Calculated properties

compound & symmetry & system & functional & remark & result \\
\hline
CrI$_6$Mn$_2$ & C2/m & - & PBEsol+SOC & - & net magnetic moment μ 1.6 μ_B/atom \\
Cu$_2$HgSSiTe$_3$ & Cm & - & HSE & - & calculated minimum direct band gap 0.978 eV; direction-averaged hole mass m$_h$ (harmonic mean) 0.253 m_0 \\
Fe6CoSi & P4/mmm & +1.5% biaxial strain in the (110) plane, other dimensions held & GGA-PBEsol & doubtful & energy difference ΔE with respect to the unstrained lattice 6.545 meV/atom \\
I$_2$SSr$_2$ & R$\bar{3}$m & - & SevenNet-0+D3(BJ) (machine-learned potential) & - & Hill-averaged shear modulus G$_H$ 8.38 GPa; E$_{Hill}$ 21.95 GPa; C$_{11}$ 42.01 GPa; C$_{12}$ 15.20 GPa; C$_{13}$ 10.46 GPa; C$_{33}$ 24.22 GPa \\